PET-OMAD-S (machine-learned potential) predicts that BaSrSi4 (space group I-4m2) (-1.5% biaxial strain in the (001) plane) has a mean atomic volume of 22.8 Å^3/atom.

r2SCAN+D3(BJ) predicts that Bi₂OTe₂ (space group No. 129) has a mean atomic volume of 28.1 Å^3/atom.